First-principles data

According to scalar-relativistic r2SCAN, a two-atom system of uncharged Ne and Co in free space (lowest electronic state found, the interaction energy over the bare nuclei's repulsion) (remark: not checked against measurements) has a screening function φ(0.15 Å) of 0.358, a screening function φ(0.2 Å) of 0.271, a screening function φ(0.25 Å) of 0.212, a screening function φ(0.3 Å) of 0.172, a screening function φ(0.35 Å) of 0.137 and a screening function φ(0.4 Å) of 0.107.
At the scalar-relativistic r2SCAN level, a two-atom system of uncharged Ti and Co in free space (lowest electronic state found, the interaction energy over the bare nuclei's repulsion) (remark: not checked against measurements) shows a screening function φ(0.2 Å) of 0.257, a screening function φ(0.25 Å) of 0.196, a screening function φ(0.3 Å) of 0.150, a screening function φ(0.35 Å) of 0.118, a screening function φ(0.4 Å) of 0.0952 and a screening function φ(0.45 Å) of 0.0781.
At the scalar-relativistic r2SCAN level, an isolated pair of neutral C and Br atoms (lowest electronic state found, the interaction energy over the bare nuclei's repulsion) (remark: not checked against measurements) shows a screening function φ(0.9 Å) of 0.0188, a screening function φ(1 Å) of 0.0122, a screening function φ(1.1 Å) of 0.00744, a screening function φ(1.2 Å) of 0.00404, a screening function φ(1.3 Å) of 0.00170 and a screening function φ(1.4 Å) of 0.000118.
At the scalar-relativistic r2SCAN level, a two-atom system of uncharged H and Na in free space (lowest electronic state found, the interaction energy over the bare nuclei's repulsion) (remark: not checked against measurements) shows a screening function φ(0.05 Å) of 0.738, a screening function φ(0.07 Å) of 0.667, a screening function φ(0.1 Å) of 0.580, a screening function φ(0.125 Å) of 0.518, a screening function φ(0.15 Å) of 0.462 and a screening function φ(0.2 Å) of 0.365.
According to scalar-relativistic r2SCAN, a two-atom system of uncharged Ta and Tl in free space (lowest electronic state found, the interaction energy over the bare nuclei's repulsion) (remark: not checked against measurements) has a screening function φ(0.45 Å) of 0.0412, a screening function φ(0.5 Å) of 0.0320, a screening function φ(0.6 Å) of 0.0196, a screening function φ(0.7 Å) of 0.0127, a screening function φ(0.8 Å) of 0.00840 and a screening function φ(0.9 Å) of 0.00567.
According to scalar-relativistic r2SCAN, a two-atom system of uncharged H and Cd in free space (lowest electronic state found, the interaction energy over the bare nuclei's repulsion) (remark: not checked against measurements) has a screening function φ(0.05 Å) of 0.652, a screening function φ(0.07 Å) of 0.570, a screening function φ(0.1 Å) of 0.474, a screening function φ(0.125 Å) of 0.409, a screening function φ(0.15 Å) of 0.357 and a screening function φ(0.2 Å) of 0.281.
At the scalar-relativistic r2SCAN level, an isolated pair of neutral B and Ar atoms (lowest electronic state found, the interaction energy over the bare nuclei's repulsion) (remark: not checked against measurements) shows a screening function φ(2.2 Å) of 0.000713, a screening function φ(2.4 Å) of 0.000391, a screening function φ(2.6 Å) of 0.000190, a screening function φ(2.8 Å) of 7.33e-05 and a screening function φ(3 Å) of 1.13e-05.
According to scalar-relativistic r2SCAN, a two-atom system of uncharged Ga and Zr in free space (lowest electronic state found, the interaction energy over the bare nuclei's repulsion) (remark: not checked against measurements) has a screening function φ(0.3 Å) of 0.134, a screening function φ(0.35 Å) of 0.105, a screening function φ(0.4 Å) of 0.0834, a screening function φ(0.45 Å) of 0.0669, a screening function φ(0.5 Å) of 0.0547 and a screening function φ(0.6 Å) of 0.0359.
According to scalar-relativistic r2SCAN, a two-atom system of uncharged B and Rh in free space (lowest electronic state found, the interaction energy over the bare nuclei's repulsion) (remark: not checked against measurements) has a screening function φ(0.9 Å) of 0.0136, a screening function φ(1 Å) of 0.00789, a screening function φ(1.1 Å) of 0.00406, a screening function φ(1.2 Å) of 0.00149, a screening function φ(1.3 Å) of -0.000245 and a screening function φ(1.4 Å) of -0.00140.
According to scalar-relativistic r2SCAN, a two-atom system of uncharged Cl and K in free space (lowest electronic state found, the interaction energy over the bare nuclei's repulsion) (remark: not checked against measurements) has a screening function φ(1 Å) of 0.0186, a screening function φ(1.1 Å) of 0.0135, a screening function φ(1.2 Å) of 0.0101, a screening function φ(1.3 Å) of 0.00775, a screening function φ(1.4 Å) of 0.00594 and a screening function φ(1.5 Å) of 0.00432.
According to scalar-relativistic r2SCAN, an isolated pair of neutral Co and Ni atoms (lowest electronic state found, the interaction energy over the bare nuclei's repulsion) (remark: not checked against measurements) has a screening function φ(0.25 Å) of 0.185, a screening function φ(0.3 Å) of 0.144, a screening function φ(0.35 Å) of 0.114, a screening function φ(0.4 Å) of 0.0909, a screening function φ(0.45 Å) of 0.0699 and a screening function φ(0.5 Å) of 0.0540.
According to scalar-relativistic r2SCAN, a two-atom system of uncharged Si and Pb in free space (lowest electronic state found, the interaction energy over the bare nuclei's repulsion) (remark: not checked against measurements; lacks spin-orbit coupling, which matters here) has a screening function φ(1 Å) of 0.00836, a screening function φ(1.1 Å) of 0.00589, a screening function φ(1.2 Å) of 0.00418, a screening function φ(1.3 Å) of 0.00296, a screening function φ(1.4 Å) of 0.00207 and a screening function φ(1.5 Å) of 0.00142.
According to scalar-relativistic r2SCAN, a two-atom system of uncharged Cr and Se in free space (lowest electronic state found, the interaction energy over the bare nuclei's repulsion) (remark: not checked against measurements) has a screening function φ(0.25 Å) of 0.184, a screening function φ(0.3 Å) of 0.144, a screening function φ(0.35 Å) of 0.116, a screening function φ(0.4 Å) of 0.0906, a screening function φ(0.45 Å) of 0.0709 and a screening function φ(0.5 Å) of 0.0565.
According to scalar-relativistic r2SCAN, an isolated pair of neutral Mn and Tc atoms (lowest electronic state found, the interaction energy over the bare nuclei's repulsion) (remark: not checked against measurements; r2SCAN's free Tc atom has a configuration that isn't the lowest in CCSD(T)) has a screening function φ(1.5 Å) of 0.000338, a screening function φ(1.6 Å) of 0.000115, a screening function φ(1.8 Å) of -3.15e-05 and a screening function φ(2 Å) of -0.000145.
At the scalar-relativistic r2SCAN level, a two-atom system of uncharged Nb and Hg in free space (lowest electronic state found, the interaction energy over the bare nuclei's repulsion) (remark: not checked against measurements) shows a screening function φ(0.35 Å) of 0.0813, a screening function φ(0.4 Å) of 0.0640, a screening function φ(0.45 Å) of 0.0503, a screening function φ(0.5 Å) of 0.0398, a screening function φ(0.6 Å) of 0.0261 and a screening function φ(0.7 Å) of 0.0178.
At the scalar-relativistic r2SCAN level, an isolated pair of neutral Na and Ta atoms (lowest electronic state found, the interaction energy over the bare nuclei's repulsion) (remark: not checked against measurements; lacks spin-orbit coupling, which matters here) shows a screening function φ(0.9 Å) of 0.0109, a screening function φ(1 Å) of 0.00801, a screening function φ(1.1 Å) of 0.00593, a screening function φ(1.2 Å) of 0.00426, a screening function φ(1.3 Å) of 0.00303 and a screening function φ(1.4 Å) of 0.00217.